crystal & case & functional & remark & C_Q(¹⁷O) [MHz] \\
\hline
amorphous InGaZnO4 quenched at 270 K/ps & O atom (bonded to 3 Zn; to 1 In and 3 Zn without the defect; 2.92 Å from the defect) at an O vacancy holding one H (charge -1; as H on metal; the missing O was bonded to 1 In and 3 Zn; nearest metals In at 1.6 Å, In at 1.8 Å, Zn at 2.0 Å, Zn at 3.6 Å and In at 3.9 Å) & LAK on r²SCAN geometries & such values missed their lab check; a learned potential made the glass; metals trap two of the electrons, and in HSE06 such forms are almost never as stable as charge +1; includes a lasting rearrangement of the glass & 4.30 \\